Cu1 K1 Na1 O7 P2 [P2<sub>1</sub>/c]
functional: r2SCAN meta-GGA
bulk modulus: 43 GPa

Fe5Al3B2 [P4/mbm]
functional: r2SCAN meta-GGA
bulk modulus: 153 GPa